[r2SCAN] Ti4Fe5Al (space group P4/mmm), neutral Ti vacancy (14-fold site), 40-atom cell: density of states within about 0.4 eV of the Fermi level = 0.429 states/eV per atom, spin polarisation near the Fermi level = -31.65 %, net spin moment of the cell = 6.391 μB, largest spin moment on one atom = 2.197 μB